Simulation summary

When NiVF6 (R-3) is calculated with the RPA on the spins' coupling (on r²SCAN+U's orbitals), the RPA energy gain of ferromagnetic over antiparallel alignment is -7 meV per magnetic atom and the J<sub>RPA</sub> for the M–X–M superexchange path is -3.6 meV.